C1 S1 Ta2 (space group R-3m, no. 166) | PBEsol | V/N: 13.5 Å³/atom